DFT results

[LAK] Li9NTe3 (Pm-3m): effective mass of electrons = 0.34 m_e